Computed values

r2SCAN+rVV10 run on β-Si3N4(0001) with 6.0 NH2 and 6.0 NH per nm², reaction Ni(CO)4 → Ni(CO)3* + CO (neutral ligand's displacement), 1.50 nm² cell (remark: not checked against measurements) finished: activation barrier (from the adsorbed state) = 1.18 eV, transition-state energy (relative to the separated reactants) = 0.76 eV, reverse barrier (from the adsorbed products) = 0.40 eV, overall barrier (largest rise from any state to a later one, desorption included) = 1.18 eV
r2SCAN run on polar orthorhombic (Pca21) HfO2 with Al on 6.25% of the cation sites and Mo on 3.12% of the cation sites, stress-free, one quasi-random Hf29Al2MoO64 cell finished: mean static permittivity (at fixed strain) = 25.4, static permittivity along the long axis a (at fixed strain) = 19.6, static permittivity along b (at fixed strain) = 28.4, static permittivity along the polar axis c (at fixed strain) = 28.3